When an O atom (neighbours Ga at 1.84 Å (which has 3 O), Zn at 2.00 Å (4 O), Zn at 2.03 Å (4 O), Zn at 2.20 Å (4 O); 2.6 Å from the defect) at an O vacancy (charge +1; the missing O was bonded to 1 In, 1 Ga and 2 Zn; nearest metals Ga at 1.7 Å, Zn at 2.3 Å, In at 2.4 Å, Zn at 2.5 Å and Zn at 3.3 Å) in amorphous In-Ga-Zn oxide (In:Ga:Zn = 4:1:1) is calculated with r2SCAN (remark: a learned potential made the glass; it may ionize in a larger cell; this form is never the stable one in HSE06), the net s spin on the atom (in its PAW sphere) is 0.006 electrons and the net p spin on the atom (in its PAW sphere) is 0.046 electrons. When an In atom (neighbours O at 2.12, 2.12, 2.16, 2.20 and 2.20 Å; nearest metal Zn at 2.98 Å; 5.64 Å from the defect) at an O vacancy holding one H (charge 0; as H on metal; the missing O was bonded to 2 Ga and 1 Zn; nearest metals Zn at 1.7 Å, Ga at 1.7 Å, Ga at 2.7 Å, Ga at 3.6 Å and In at 3.8 Å) in reduced-density amorphous InGaZnO4 (ρ = 4.75 g cm⁻³) is calculated with HSE06 on r2SCAN geometries (remark: a learned potential made the glass; it may ionize in a larger cell; this form is never the stable one in HSE06), the net s spin on the atom (in its PAW sphere) is 0.017 electrons, the net p spin on the atom (in its PAW sphere) is 0.011 electrons and the net d spin on the atom (in its PAW sphere) is 0.006 electrons. When an H atom (neighbours Ga at 1.61 Å (which has 3 O), Zn at 1.68 Å (3 O); nearest O at 2.57 and 2.73 Å) at an O vacancy holding one H (charge 0; as H on metal; the missing O was bonded to 2 Ga and 1 Zn; nearest metals Ga at 1.6 Å, Ga at 2.0 Å, Zn at 2.2 Å, Ga at 3.3 Å and Ga at 3.5 Å) in amorphous gallium zinc oxide with an atomic Ga:Zn ratio of 1:1 is calculated with LAK on r2SCAN geometries (remark: a learned potential made the glass; it may ionize in a larger cell; this form is never the stable one in HSE06), the net s spin on the atom (in its PAW sphere) is 0.019 electrons. When a Ga atom (neighbours O at 1.81, 1.83 and 1.84 Å; nearest metal In at 2.81 Å; 2.96 Å from the defect) at an O vacancy holding one H (charge 0; as H on metal; the missing O was bonded to 3 In and 1 Ga; nearest metals Ga at 1.8 Å, In at 2.2 Å, In at 2.4 Å, In at 2.8 Å and Ga at 3.0 Å) in amorphous indium gallium oxide with an atomic In:Ga ratio of 1:2 is calculated with LAK on r2SCAN geometries (remark: a learned potential made the glass; this form is never the stable one in HSE06), the net s spin on the atom (in its PAW sphere) is 0.052 electrons, the net p spin on the atom (in its PAW sphere) is 0.081 electrons and the net d spin on the atom (in its PAW sphere) is 0.019 electrons. When an In atom (neighbours O at 2.09, 2.09, 2.28 and 2.34 Å; nearest metal Zn at 3.00 Å; 1.6 Å from the defect) with the most spin in its sphere at an O vacancy holding one H (charge 0; as H on metal; the missing O was bonded to 1 In and 2 Zn; nearest metals In at 1.6 Å, Zn at 2.2 Å, Zn at 2.4 Å, Zn at 3.1 Å and Ga at 3.4 Å) in a-In–Ga–Zn–O with cation ratio In:Ga:Zn = 1:1:2 is calculated with HSE06 on r2SCAN geometries (remark: a learned potential made the glass; it may ionize in a larger cell; this form is never the stable one in HSE06), the net s spin on the atom (in its PAW sphere) is 0.127 electrons, the net p spin on the atom (in its PAW sphere) is 0.068 electrons and the net d spin on the atom (in its PAW sphere) is 0.011 electrons. When an O atom (neighbours Ga at 1.89 Å (which has 4 O), Zn at 1.97 Å (3 O), In at 2.24 Å (6 O), In at 2.50 Å (6 O); 3.17 Å from the defect) at an O vacancy (charge +1; the missing O was bonded to 2 In, 1 Ga and 1 Zn; nearest metals Zn at 1.9 Å, In at 2.2 Å, Ga at 2.4 Å, In at 2.6 Å and Zn at 3.1 Å) in a-In–Ga–Zn–O with cation ratio In:Ga:Zn = 2:1:2 is calculated with LAK on r2SCAN geometries (remark: a learned potential made the glass; it may ionize in a larger cell; this form is never the stable one in HSE06), the net s spin on the atom (in its PAW sphere) is 0.007 electrons and the net p spin on the atom (in its PAW sphere) is 0.032 electrons. We ran LAK on r2SCAN geometries on a Zn atom (neighbours O at 1.90, 1.94, 1.99 and 2.03 Å; nearest metal Ga at 3.04 Å; 2.77 Å from the defect) at interstitial H (charge 0; as H on metal; nearest metals Zn at 1.7 Å, Zn at 2.8 Å, Ga at 3.2 Å, Ga at 3.3 Å and Ga at 3.4 Å) in amorphous Ga-Zn oxide (Ga:Zn = 2:1) (remark: a learned potential made the glass; this form is never the stable one in HSE06) and found that its net s spin on the atom (in its PAW sphere) is -0.003 electrons, its net p spin on the atom (in its PAW sphere) is -0.003 electrons and its net d spin on the atom (in its PAW sphere) is 0.003 electrons. We ran r2SCAN on a Zn atom (neighbours O at 1.86, 1.89 and 1.91 Å; nearest metal Zn at 2.89 Å; 1.98 Å from the defect) at an O vacancy (charge +1; the missing O was bonded to 2 Ga and 2 Zn; nearest metals Ga at 1.8 Å, Zn at 2.0 Å, Zn at 2.2 Å, Ga at 2.3 Å and Ga at 3.2 Å) in amorphous gallium zinc oxide with an atomic Ga:Zn ratio of 5:1 (remark: a learned potential made the glass; this form is never the stable one in HSE06) and found that its net s spin on the atom (in its PAW sphere) is 0.004 electrons, its net p spin on the atom (in its PAW sphere) is 0.017 electrons and its net d spin on the atom (in its PAW sphere) is 0.016 electrons. When a Ga atom (neighbours O at 1.90, 1.92, 1.93 and 2.06 Å; nearest metal Ga at 2.79 Å; 1.58 Å from the defect) at an O vacancy (charge +1; the missing O was bonded to 1 In and 2 Ga; nearest metals Ga at 1.6 Å, Ga at 1.7 Å, In at 2.6 Å, Ga at 3.3 Å and In at 3.7 Å) in amorphous indium gallium oxide with an atomic In:Ga ratio of 1:5 is calculated with r2SCAN (remark: a learned potential made the glass; this form is never the stable one in HSE06), the net s spin on the atom (in its PAW sphere) is 0.038 electrons, the net p spin on the atom (in its PAW sphere) is 0.036 electrons and the net d spin on the atom (in its PAW sphere) is 0.008 electrons. We ran HSE06 on r2SCAN geometries on a Ga atom (neighbours O at 1.82, 1.83 and 1.88 Å; nearest metal Ga at 3.04 Å; 1.84 Å from the defect) with the most spin in its sphere at an O vacancy (charge +1; the missing O was bonded to 1 Ga and 2 Zn; nearest metals Ga at 1.8 Å, Zn at 2.0 Å, Zn at 2.2 Å, In at 2.9 Å and Ga at 3.4 Å) in a-In–Ga–Zn–O with cation ratio In:Ga:Zn = 5:1:3 (remark: a learned potential made the glass; this form is never the stable one in HSE06) and found that its net s spin on the atom (in its PAW sphere) is 0.049 electrons, its net p spin on the atom (in its PAW sphere) is 0.074 electrons and its net d spin on the atom (in its PAW sphere) is 0.012 electrons. When an O atom (neighbours In at 2.10 Å (which has 6 O), In at 2.10 Å (6 O), Zn at 2.14 Å (5 O), In at 2.18 Å (4 O); 2.84 Å from the defect) at an O vacancy holding one H (charge 0; as H on metal; the missing O was bonded to 2 In and 1 Zn; nearest metals In at 2.0 Å, In at 2.0 Å, Zn at 3.0 Å, Zn at 3.3 Å and In at 3.7 Å) in amorphous indium zinc oxide with an atomic In:Zn ratio of 2:1 is calculated with r2SCAN (remark: a learned potential made the glass; it may ionize in a larger cell; this form is never the stable one in HSE06), the net s spin on the atom (in its PAW sphere) is 0.008 electrons and the net p spin on the atom (in its PAW sphere) is 0.067 electrons. When an O atom (neighbours Zn at 1.86 Å (which has 4 O), Zn at 1.88 Å (3 O), Zn at 1.94 Å (4 O); 3.07 Å from the defect) at an O vacancy (charge +1; the missing O was bonded to 4 Zn; nearest metals Zn at 1.7 Å, Zn at 2.0 Å, Zn at 2.4 Å, Zn at 2.5 Å and Zn at 3.4 Å) in amorphous In-Zn oxide (In:Zn = 1:3) is calculated with r2SCAN (remark: a learned potential made the glass; this form is never the stable one in HSE06), the net s spin on the atom (in its PAW sphere) is 0.005 electrons and the net p spin on the atom (in its PAW sphere) is 0.058 electrons. When an In atom (neighbours O at 2.07, 2.08, 2.10, 2.15 and 2.19 Å; nearest metal Ga at 2.86 Å; 2.41 Å from the defect) at an O vacancy (charge +1; the missing O was bonded to 1 In and 3 Zn; nearest metals Zn at 1.7 Å, Zn at 1.7 Å, Zn at 1.9 Å, In at 2.4 Å and Ga at 3.6 Å) in a-In–Ga–Zn–O with cation ratio In:Ga:Zn = 1:1:4 is calculated with HSE06 on r2SCAN geometries (remark: a learned potential made the glass; this form is never the stable one in HSE06), the net s spin on the atom (in its PAW sphere) is -0.002 electrons, the net p spin on the atom (in its PAW sphere) is -0.001 electrons and the net d spin on the atom (in its PAW sphere) is 0.002 electrons. We ran HSE06 on r2SCAN geometries on an O atom (neighbours Zn at 1.93 Å (which has 4 O), Zn at 2.05 Å (4 O), In at 2.16 Å (6 O), In at 2.23 Å (6 O); 5.12 Å from the defect) at interstitial H (charge 0; as H on metal; nearest metals Zn at 1.7 Å, Zn at 1.7 Å, In at 2.8 Å, Zn at 3.0 Å and In at 3.0 Å) in amorphous In-Zn oxide (In:Zn = 1:5) (remark: a learned potential made the glass; the structure isn't a minimum in HSE06; this form is never the stable one in HSE06) and found that its net s spin on the atom (in its PAW sphere) is 0.002 electrons and its net p spin on the atom (in its PAW sphere) is 0.092 electrons. We ran r2SCAN on a Ga atom (neighbours O at 1.84, 1.86 and 1.86 Å; nearest metal Ga at 2.85 Å; 1.84 Å from the defect) with the most spin in its sphere at an O vacancy holding one H (charge 0; as H on metal; the missing O was bonded to 3 Ga; nearest metals Ga at 1.8 Å, Ga at 1.8 Å, Ga at 2.0 Å, Ga at 3.5 Å and Zn at 3.5 Å) in a-In–Ga–Zn–O with cation ratio In:Ga:Zn = 1:3:2 (remark: a learned potential made the glass; it may ionize in a larger cell; this form is never the stable one in HSE06) and found that its net s spin on the atom (in its PAW sphere) is 0.077 electrons, its net p spin on the atom (in its PAW sphere) is 0.081 electrons and its net d spin on the atom (in its PAW sphere) is 0.008 electrons. We ran r2SCAN on a Ga atom (neighbours O at 1.81, 1.87 and 1.89 Å; H at 1.61 Å; nearest metal Ga at 3.16 Å; 1.61 Å from the defect) at an O vacancy holding one H (charge 0; as H on metal; the missing O was bonded to 3 Ga; nearest metals Ga at 1.8 Å, Ga at 1.9 Å, Ga at 2.1 Å, Ga at 3.1 Å and Ga at 3.3 Å) in amorphous-phase Ga2O3 (remark: a learned potential made the glass; this form is never the stable one in HSE06) and found that its net s spin on the atom (in its PAW sphere) is 0.042 electrons, its net p spin on the atom (in its PAW sphere) is 0.050 electrons and its net d spin on the atom (in its PAW sphere) is 0.007 electrons.